DFT results

ZrCo2Si3 [I4/mmm] by SevenNet-l3i5 (machine-learned potential) → incompressibility 166 GPa